crystal  space group  functional  remark  result
W2CoPtP2  Pmn21  MACE-MPA-0 (machine-learned potential)  -  shear modulus (Hill average) 37.93 GPa; Young's modulus (Hill average) 108.3 GPa
ordered In0.5GaAl0.5S3  R3  PET-OMat-S+D3(BJ) (machine-learned potential)  -  shear modulus (Hill average) 29.72 GPa; Young's modulus (Hill average) 80.11 GPa; elastic constant C11 145.9 GPa; elastic constant C12 76.48 GPa; elastic constant C13 52.28 GPa; elastic constant C33 138.2 GPa
BGaP2  P3m1  PET-OMat-S (machine-learned potential)  -  shear modulus (Hill average) 74.31 GPa; Young's modulus (Hill average) 179.3 GPa; elastic constant C11 183.5 GPa; elastic constant C12 50.97 GPa; elastic constant C13 42.15 GPa; elastic constant C33 294.5 GPa
ordered Mg0.5Zn0.5Se  P3m1  PET-OMAD-S (machine-learned potential)  -  shear modulus (Hill average) 17.77 GPa; Young's modulus (Hill average) 47.97 GPa; elastic constant C11 78.66 GPa; elastic constant C12 43.48 GPa; elastic constant C13 35.55 GPa; elastic constant C33 92.53 GPa
Cd2GaNa  F-43m  PBE  -  shear modulus (Hill average) 6.70 GPa; Young's modulus (Hill average) 18.77 GPa; highest zone-centre vibration of the computed cell 175.4 cm⁻¹; Poisson's ratio (Hill average) 0.401
Be2GeLiPb  P4/nmm  PET-MAD-S 1.6 (machine-learned potential)  -  shear modulus (Hill average) 15.32 GPa; Young's modulus (Hill average) 42.19 GPa; elastic constant C11 69.23 GPa; elastic constant C12 62.63 GPa; elastic constant C13 31.67 GPa; elastic constant C33 126.2 GPa
CuGaSSe  P3m1  PET-OMat-S (machine-learned potential)  -  shear modulus (Hill average) 20.23 GPa; Young's modulus (Hill average) 54.72 GPa; elastic constant C11 87.34 GPa; elastic constant C12 61.81 GPa; elastic constant C13 34.69 GPa; elastic constant C33 120.0 GPa
Be3Cd2Mg3S8  Cmm2  PET-OMat-S (machine-learned potential)  -  shear modulus (Hill average) 27.74 GPa; Young's modulus (Hill average) 72.90 GPa; highest zone-centre vibration of the computed cell 533.2 cm⁻¹; Poisson's ratio (Hill average) 0.314; longitudinal speed of sound in a polycrystal 5.850 km/s; transverse speed of sound in a polycrystal 3.045 km/s
scandium tantalate (ScTaO4)  I-4m2  PBEsol  -  shear modulus (Hill average) 55.68 GPa; Young's modulus (Hill average) 151.2 GPa; elastic constant C11 399.5 GPa; elastic constant C12 101.8 GPa
ordered In0.6Ga0.4As0.2Sb0.8  R3m  PET-OMat-S (machine-learned potential)  -  shear modulus (Hill average) 21.43 GPa; Young's modulus (Hill average) 54.65 GPa; elastic constant C11 72.38 GPa; elastic constant C12 27.07 GPa; elastic constant C13 20.88 GPa; elastic constant C33 82.02 GPa
Al2NP  R-3m  MACE-MPA-0 (machine-learned potential)  -  shear modulus (Hill average) 35.35 GPa; Young's modulus (Hill average) 96.20 GPa; elastic constant C11 146.3 GPa; elastic constant C12 104.3 GPa; elastic constant C13 74.85 GPa; elastic constant C33 248.8 GPa
Al14GaMg  R-3m  SevenNet-0 (machine-learned potential)  doubtful: it relaxed to a cell whose proportions differ from the given one's by over 8%  shear modulus (Hill average) 13.81 GPa; Young's modulus (Hill average) 38.91 GPa; elastic constant C11 93.42 GPa; elastic constant C12 62.93 GPa; elastic constant C13 58.06 GPa; elastic constant C33 91.62 GPa
ordered Sc0.25Al0.75N  Pm-3m  PBE  -  shear modulus (Hill average) 182.5 GPa; Young's modulus (Hill average) 432.2 GPa; energy of mixing from ScN and AlN in the Fm-3m structure 158.4 meV/atom; Poisson's ratio (Hill average) 0.184; longitudinal speed of sound in a polycrystal 10.83 km/s; transverse speed of sound in a polycrystal 6.735 km/s
Mg2Cd3ZnTe6  C222  PET-OMat-S (machine-learned potential)  -  shear modulus (Hill average) 13.89 GPa; Young's modulus (Hill average) 36.93 GPa; Poisson's ratio (Hill average) 0.329
In4AlP5  R3m  GFN1-xTB (tight binding)  -  shear modulus (Hill average) 26.64 GPa; Young's modulus (Hill average) 70.64 GPa; elastic constant C11 106.4 GPa; elastic constant C12 50.29 GPa; elastic constant C13 44.38 GPa; elastic constant C33 117.2 GPa
ordered Hf0.5Zr1.5CSi  Pm  MACE-MPA-0 (machine-learned potential)  -  shear modulus (Hill average) 83.60 GPa; Young's modulus (Hill average) 212.1 GPa; highest zone-centre vibration of the computed cell 357.5 cm⁻¹; Poisson's ratio (Hill average) 0.268; longitudinal speed of sound in a polycrystal 5.899 km/s; transverse speed of sound in a polycrystal 3.320 km/s